formula, symmetry, case, method, remark, result
sudovikovite (PtSe2), -, "Pt-site Mg, 11.1% Mg", GFN1-xTB (tight binding), -, density of states within about 0.4 eV of the Fermi energy 0.285 states/eV per atom
NbRu6Ta5, "C2/m, No. 12", -, r2SCAN meta-GGA, -, lattice constant a 8.141 angstrom; cell parameter along the b axis 12.70 angstrom; unit-cell edge length c 4.327 angstrom
Hf5N6Nb, "P-6m2, No. 187", "N-site C (site 3 of 3), 1 in 24", HSE06 hybrid DFT, -, density of states within about 0.4 eV of the Fermi energy 0.210 states/eV per atom
RbS2Sc, "R-3m, No. 166", -, r2SCAN meta-GGA, -, ΔEf -2.03 eV per atom
GeO4Sn, "Cmmm, No. 65", "Ge-site Ga, 1 in 8", r2SCAN meta-GGA, -, calculated largest spacing between adjacent energy levels near the Fermi level 1.945 eV; calculated occupied-unoccupied gap 0.000 eV
Pd2InSb, P21/c, -, DFT (PBEsol), -, frequency of the lowest Γ-point optical mode (negative values denote imaginary frequencies) 62.20 cm-1
AsLaPdRhSb (100), "P4/nmm, No. 129", 17.9 Å film, r2SCAN meta-GGA, -, surface energy per unit area 1.08 J/m^2
4H(b)-Se2Ta, -, "Se-site Sn (site 2 of 2), 1 in 24", HSE03, -, density of states within about 0.4 eV of the Fermi energy 0.435 states/eV per atom
CN2Nb2Ta, "P3m1, No. 156", "C-site O (site 1 of 2), 1 in 8", HSE06 hybrid DFT, -, density of states within about 0.4 eV of the Fermi energy 0.229 states/eV per atom
H3NaO2, "Pbca, No. 61", -, rVV10, doubtful: it relaxed to a cell whose proportions differ from the given one's by over 8%, volume 9.0 A^3/atom
Cr4Mo2V3 (10-10), "P-3m1, No. 164", 7.2 Å film, DFT (PBEsol), -, calculated VBM–CBM gap 0.00 eV
GeSiTi4, "P4/mcc, No. 124", -, DFT-LDA, doubtful: it includes the strain energy of another functional's geometry, ΔEf -0.66 eV per atom
Pd20Te7, "R-3, No. 148", "Te-site B (12-fold site), 1 in 7", DFT (PBEsol), -, energy of substitution 1.80 eV
Al2CoFe, -, "(110) surface slab, about 8 Å thick", DFT (PBEsol), -, total magnetic moment per atom 0.35 Bohr magnetons per atom
ZnBi2F8, C2/m, "(010) surface, 3.7 Å film", r²SCAN+D3(BJ), -, surface energy per unit area 0.49 J/m^2
CSb2Ti6 (111), "Fm-3m, No. 225", 4.8 Å film, HSE06 hybrid DFT, doubtful, calculated VBM–CBM gap 0.28 eV
Ir2MgRhY3Zn2, "Amm2, No. 38", "neutral antisite Zn on the Rh sublattice, 36-atom cell, from the pure elements", DFT (PBEsol), -, E_form 1.14 eV
HfO8SiSn2, "Immm, No. 71", "neutral Li in an interstitial position, 24-atom cell, from the pure elements", SevenNet-0 (machine-learned potential), -, E_form 2.55 eV
OSc3Zn, "Pm-3m, No. 221", -, SevenNet-l3i5 (machine-learned potential), -, bulk modulus B 86 GPa
Mn5Si3-type Si3Zr5, "P63/mcm, No. 193", "Si-site Cu, 1 in 12", r²SCAN+rVV10, doubtful: it includes the strain energy of another functional's geometry, energy of substitution 2.33 eV
Ge2Si4Sn, "C2, No. 5", "Si-site P (site 2 of 8), 1 in 16", DFT (PBEsol), -, energy of substitution 0.35 eV
Pb5S2Se2Te, "Cm, No. 8", "Pb-site Sb (next to 3 S and 3 Se), 1 in 15", HSE06 hybrid DFT, -, calculated largest spacing between adjacent energy levels near the Fermi level 0.796 eV; calculated occupied-unoccupied gap 0.000 eV
Zr2CN, P3m1, "neutral C vacancy (site 3 of 3), 36-atom cell, from the pure elements", r2SCAN meta-GGA, -, E_form 1.73 eV
AgAl7, "P4/mmm, No. 123", "neutral antisite Ag on the Al sublattice (site 3 of 4), 32-atom cell", v2-sregTM, -, density of states within about 0.4 eV of the Fermi energy 0.370 states/eV per atom